TASK predicts that Ag<sub>4</sub>SiGeS<sub>6</sub> (P1) (+2% strain applied along the [100] axis) has a calculated smallest valence-to-conduction band gap at the same k-point of 1.747 eV.
hybrid DFT (HSE06) gives RbInS<sub>2</sub> (R-3m) (same cell size and shape as RbRhS<sub>2</sub>) a calculated smallest valence-to-conduction band gap at the same k-point of 4.060 eV.